Simulation summary

Compound, System, Theory, Calculated band gap [eV]
rock-salt CrN, using the r²SCAN-relaxed structure, PBE0, 2.14